Simulation summary

We ran DFT-r2SCAN on the (101) surface of Mg2CdAs2 (Ibca) and found that its surface energy σ is 0.65 J/m^2.
When the (001) surface of MgTiON (P4/mmm) is calculated with DFT-r2SCAN, the surface energy σ is 1.20 J/m^2.
When the (110) facet of Ru1 Tc1 Y1 (Imma, #74) is calculated with DFT-r2SCAN, the surface energy σ is 2.05 J/m^2.
When the (011) surface of NaCa3Gd4Ti3Ta4NbO28 (P1) is calculated with DFT-r2SCAN, the surface energy σ is 1.35 J/m^2.
We ran r2SCAN+rVV10 on the (011) facet of Cl1 K2 Na1 Se2 Te1 (Amm2, #38) (remark: may be polar) and found that its surface energy σ is 0.32 J/m^2.
We ran DFT-r2SCAN on the (010) surface of GdBiFe2O6 (Pmc21) and found that its surface energy σ is 1.05 J/m^2.
When the (211) facet of Al1 Ca3 O1 (Pm-3m, #221) is calculated with DFT-PBEsol, the surface energy σ is 0.93 J/m^2.
We ran r2SCAN+rVV10 on the (109) facet of As2 Be11 P6 Sr1 (I-4m2, #119) and found that its surface energy σ is 0.73 J/m^2.